With hybrid DFT (HSE06), we obtain for Zn substituting for Co in Ca3ScCoO6 (R-3c) (1 in 4) (remark: doubtful) a computed largest energy gap near the Fermi level of 1.693 eV.

Calculations on the (010) facet of Cu2HgSiSSe3 (Cm) (d_slab = 4.0 Å) with DFT (r2SCAN) yield an electron affinity χ of 4.54 eV.

With DFT (r2SCAN), we obtain for Ga substituting for As in Ni2As (Fm-3m) (25% Ga) a lattice constant a of 5.416 angstrom, a doped-site bond distance d_avg, averaged over the 8 nearest neighbours of 2.368 angstrom and a lattice volume change on a per-atom basis of -0.242 %.

With SevenNet-0 (machine-learned potential), we obtain for the (100) surface of YTaGe (P4/nmm) (8.0 Å film) a surface energy of 1.39 J/m².

Calculations on the (001) facet of VW5Mo6 (Immm) (d_slab = 13.3 Å) with DFT (r2SCAN) yield a surface energy of 3.24 J/m².

With DFT (r2SCAN), we obtain for the (100) facet of ScFe4As2 (P42/mnm) (d_slab = 6.9 Å) (remark: doubtful) a surface energy of 1.45 J/m².

Calculations on Hf2RuGe2 (P4/mbm) with DFT (r2SCAN) yield an electronic DOS in a window of about ±0.2 eV centered on the Fermi energy of 0.289 states/eV per atom.

Calculations on a niobium atom occupying a titanium lattice site in TiGa6 (P63/mmc) (1 out of 6) with DFT-LDA (remark: doubtful: it includes the strain energy of another functional's geometry) yield a substitution energy E_sub of 0.60 eV.

Calculations on a gallium atom occupying a copper lattice site in a sheet of Cu2CrSe4 (1 out of 8) with DFT (r2SCAN) yield a total spin moment ms of the cell of 2 μB and a maximum spin magnetic moment on a single atom of 1.532 μB.

With DFT-LDA, we obtain for a 2D form of Zr2TiMoSe8 (C2/m) (2-layer) a WF of 5.49 eV.

With WC, we obtain for the (11-20) facet of SrGeF (R-3m) (d_slab = 8.1 Å) an electron affinity χ of 2.54 eV.

Calculations on Fe6CoPd3Ni2 (P4mm) with DFT (r2SCAN) yield an electronic DOS in a window of about ±0.4 eV centered on the Fermi energy of 0.662 states/eV per atom, a spin polarisation near the Fermi level of -62.20 % and a maximum spin magnetic moment on a single atom of 3.248 μB.

With vdW-DF2, we obtain for a neutral Cu vacancy (site 7 of 7) in Cu14AlSn (Amm2) (48-atom cell) an electronic DOS in a window of about ±0.4 eV centered on the Fermi energy of 0.293 states/eV per atom.

Calculations on a neutral Nb vacancy in K3NbSe2Te2 (Fmm2) (32-atom cell) with MS-PBEl yield a total spin moment ms of the cell of 0.999 μB and a maximum spin magnetic moment on a single atom of 0.209 μB.

Calculations on the (010) facet of WInO4 (Cmmm) (d_slab = 7.0 Å) with HSEsol yield an electronic DOS in a window of about ±0.2 eV centered on the Fermi energy of 0.366 states/eV per atom.

Calculations on Ag8InGa2 (Cm) with DFT (PBEsol) yield an average volume per atom of 16.9 Å3/atom.

Calculations on the (110) surface of Mn2Au3Al (P4mm) (4.8 Å film) with DFT (r2SCAN) yield a maximum spin magnetic moment on a single atom of 4.375 μB.

Calculations on an iodine atom occupying an astatine lattice site (2-fold site) in a sheet of LaAt3 (1 out of 24) with SOGGA (remark: doubtful: it includes the strain energy of another functional's geometry) yield a substitution energy E_sub of -0.43 eV.

With PBEsol+D3(BJ), we obtain for CaMgAuAl (C2/m) an electronic DOS in a window of about ±0.2 eV centered on the Fermi energy of 0.452 states/eV per atom.

With HSEsol, we obtain for a 2D form of MnSn2O2Cl2 (C2/m) (1 monolayer) (remark: not the ground state) a maximum spin magnetic moment on a single atom of 4.341 μB.

Calculations on the (001) facet of Ti3In (Pmmn) (d_slab = 10.5 Å) with DFT (r2SCAN) yield a mean nearest-neighbor separation of 2.821 angstrom, a height difference between the highest and lowest nuclei in the film of 8.928 angstrom and a separation of the closest pair of atoms of 2.783 angstrom.

Calculations on a neutral platinum-on-arsenic antisite (site 3 of 3) in La2MnPt3As4 (P-4m2) (30-site supercell, all Δμ = 0 relative to the elemental phases) with hybrid DFT (HSE06) (remark: not the ground state; doubtful: it includes the strain energy of another functional's geometry) yield a defect formation energy of 1.12 eV.

With r2SCAN+rVV10, we obtain for a neutral nickel-on-zirconium antisite in Zr2NiAsP (P63/mmc) (simulation box of 30 atoms) an electronic DOS in a window of about ±0.4 eV centered on the Fermi energy of 0.365 states/eV per atom.

With DFT (r2SCAN), we obtain for Zn substituting for Ni in LaNiP (P63/mmc) (1 in 12) a lattice constant a of 4.012 angstrom, a length of lattice vector c of 16.65 angstrom, a doped-site bond distance d_avg, averaged over the 3 nearest neighbours of 2.385 angstrom and a lattice volume change on a per-atom basis of 0.932 %.